* TlBaF5 (space group Pbcm): r2SCAN+rVV10 formation energy per atom -3.0 eV/atom
* Tl2Nb2O7 (space group Fd-3m): r2SCAN formation energy per atom -2.1 eV/atom
* In2Sn3Si2 (space group Cmcm): r2SCAN formation energy per atom 0.1 eV/atom
* PdIn2SiSe6 (space group P31): r2SCAN+rVV10 formation energy per atom -0.5 eV/atom
* Ba$_2$GeS$_4$ (space group Pnma): r2SCAN formation energy per atom -1.7 eV/atom
* In2WO5(O2) (space group Pna21): r2SCAN+rVV10 formation energy per atom -1.8 eV/atom
* YVI5 (space group P-1): r2SCAN+U+rVV10 formation energy per atom -1.2 eV/atom
* RbNaZn2Se3 (space group C2/m), no spin: r2SCAN formation energy per atom -1.0 eV/atom
* InTiF$_4$ (space group P2$_1$): r2SCAN+U formation energy per atom -3.0 eV/atom
* rutile iron dioxide: r2SCAN formation energy per atom -1.3 eV/atom
* Fe$_8$Ge (space group I4/mmm): r2SCAN formation energy per atom 0.0 eV/atom
* Ga2Sn2O3 (space group P2/m): r2SCAN+rVV10 formation energy per atom -1.5 eV/atom
* Mn$_6$UO$_{12}$ (space group P$\bar{1}$): r2SCAN formation energy per atom -2.3 eV/atom
* Cu13Cd4Sb4S20 (space group P3), no spin: r2SCAN+rVV10 formation energy per atom -0.4 eV/atom
* Ag$_{12}$PdAu$_3$Te$_6$Cl$_2$ (space group R32): r2SCAN+rVV10 formation energy per atom -0.1 eV/atom
* aluminum nitride (space group R$\bar{3}$m): r2SCAN formation energy per atom -0.6 eV/atom; vs expt.: AlN (P63mc): formation enthalpy = -1.65 eV/atom (298 K, dissociation pressure)
* Mn2CoPd2 (space group I4/mmm): r2SCAN formation energy per atom -0.3 eV/atom
* CuCo$_2$FeO$_5$ (space group P2$_1$): r2SCAN+U formation energy per atom -1.2 eV/atom
* Ti$_5$MoSn$_2$ (space group P$\bar{4}$m2): PBEsol formation energy per atom -0.3 eV/atom
* Ag2ScSbO5 (space group P3): r2SCAN+rVV10 formation energy per atom -1.8 eV/atom
* Cr4GaGeC2 (space group P63/mmc): r2SCAN formation energy per atom -0.1 eV/atom
* Ti$_4$VGa (space group P2$_1$/m): r2SCAN formation energy per atom -0.2 eV/atom
* Ag$_2$ZrGa (space group Pmma): r2SCAN formation energy per atom -0.3 eV/atom
* CaVO$_2$ (space group R$\bar{3}$m): r2SCAN formation energy per atom -2.7 eV/atom